Calculated properties

1. cubic NaCu3Co4O12 (sodium copper cobalt oxide) in No. 204: r²SCANh theoretical density 6.21 g/cm3, E_compound − E_competing phases 117 meV per atom
2. orthorhombic CGaNSi in No. 24: DFT (r2SCAN) theoretical density 4.79 g/cm3, cohesion energy 5.47 eV atom⁻¹
3. Nd3Bi2O2 in I4/mmm: r²SCAN+rVV10 theoretical density 8.46 g/cm3, E_compound − E_competing phases 100 meV per atom, DOS at the Fermi level 0.36 per eV per atom
4. YRu3B2 in P6/mmm: DFT (r2SCAN) theoretical density 8.76 g/cm3, E_compound − E_competing phases 9 meV per atom, cohesion energy 6.40 eV atom⁻¹, DOS at the Fermi level 0.60 per eV per atom
5. tetragonal Al2GeTe in No. 115: DFT (r2SCAN) theoretical density 3.95 g/cm3, E_compound − E_competing phases 7 meV per atom, cohesion energy 3.60 eV atom⁻¹
6. trigonal AuCdGe8O42Si3Tb11 in No. 164: DFT (r2SCAN) theoretical density 7.73 g/cm3, E_compound − E_competing phases 52 meV per atom
7. trigonal SrZn2Sb2 (strontium zinc antimonide) in No. 164: DFT (r2SCAN) theoretical density 5.63 g/cm3, E_compound − E_competing phases -41 meV per atom, cohesion energy 2.57 eV atom⁻¹, DOS at the Fermi level 0.01 per eV per atom
8. tetragonal AuCl (gold chloride) in No. 138: DFT (r2SCAN) theoretical density 7.37 g/cm3, E_compound − E_competing phases 9 meV per atom, cohesion energy 2.67 eV atom⁻¹; vs experiment: AuCl (I41/amd): density = 7.8 g/cm³ (293 K, pycnometry), cohesive energy = 526 kJ/mol (heats of formation)
9. orthorhombic HfN4Nb2O in No. 36: DFT (r2SCAN) theoretical density 6.88 g/cm3, E_compound − E_competing phases 36 meV per atom, cohesion energy 6.83 eV atom⁻¹
10. hexagonal MoReB4 (molybdenum rhenium boride) in No. 187: DFT (r2SCAN) theoretical density 9.71 g/cm3, E_compound − E_competing phases 57 meV per atom, cohesion energy 6.72 eV atom⁻¹, DOS at the Fermi level 0.28 per eV per atom
11. cubic Ca2FeNiH6 (calcium iron nickel hydride) in No. 225: DFT (r2SCAN) theoretical density 3.91 g/cm3, E_compound − E_competing phases 122 meV per atom, cohesion energy 3.18 eV atom⁻¹
12. trigonal B2BiHf3NbS in No. 156: DFT (r2SCAN) theoretical density 10.86 g/cm3, E_compound − E_competing phases 82 meV per atom, cohesion energy 6.26 eV atom⁻¹, DOS at the Fermi level 0.49 per eV per atom
13. RbErMgBr6 in P312: r²SCAN+rVV10 theoretical density 3.72 g/cm3, E_compound − E_competing phases 43 meV per atom
14. triclinic S3Sb8Se9 in No. 2: r²SCAN+rVV10 theoretical density 5.44 g/cm3, E_compound − E_competing phases 3 meV per atom, cohesion energy 3.09 eV atom⁻¹
15. orthorhombic TiWO4 (titanium tungsten oxide) in No. 63: r²SCAN+rVV10 theoretical density 7.67 g/cm3, E_compound − E_competing phases 28 meV per atom, cohesion energy 6.85 eV atom⁻¹, DOS at the Fermi level 0.34 per eV per atom
16. cubic In3MoF6 (indium molybdenum fluoride) in No. 225: r²SCAN+U theoretical density 4.80 g/cm3, E_compound − E_competing phases 147 meV per atom
17. rhombohedral Mg10N (magnesium nitride) in No. 166: DFT (r2SCAN) theoretical density 1.89 g/cm3, E_compound − E_competing phases 29 meV per atom, cohesion energy 2.17 eV atom⁻¹, DOS at the Fermi level 0.29 per eV per atom
18. tetragonal B6Ba4Be2Cl3NaO18Ti2 in No. 102: DFT (PBEsol) theoretical density 3.70 g/cm3
19. α-Ta2C in P-3m1: DFT (r2SCAN) theoretical density 14.99 g/cm3, cohesion energy 8.54 eV atom⁻¹, DOS at the Fermi level 0.21 per eV per atom; vs experiment: density = 14.8 g/cm³ (Mo2C type, pycnometer); Ta2C (hexagonal): cohesive energy = 8.58 eV per atom (atomization energy from thermochemical data at 298 K)
20. TaCu3Po4 in P3m1: DFT (r2SCAN) theoretical density 9.56 g/cm3, E_compound − E_competing phases 283 meV per atom, cohesion energy 3.33 eV atom⁻¹, DOS at the Fermi level 0.49 per eV per atom
21. triclinic OsMo2Te4 (osmium molybdenum telluride) in No. 2: r²SCAN+rVV10 theoretical density 8.36 g/cm3, E_compound − E_competing phases -21 meV per atom, cohesion energy 4.66 eV atom⁻¹
22. hexagonal FH4N in No. 186: optB86b-vdW theoretical density 1.00 g/cm3, E_compound − E_competing phases -26 meV per atom; vs experiment: density = 1.009 g/cm³ (solid, 298 K, hexagonal)
23. Sr2BiBr in R-3m: r²SCAN+rVV10 theoretical density 5.21 g/cm3, E_compound − E_competing phases 72 meV per atom, cohesion energy 3.57 eV atom⁻¹
24. tetragonal MgZn2InO4 (magnesium zinc indium oxide) in No. 121: DFT (r2SCAN) theoretical density 5.29 g/cm3, cohesion energy 4.06 eV atom⁻¹, DOS at the Fermi level 0.143 per eV per atom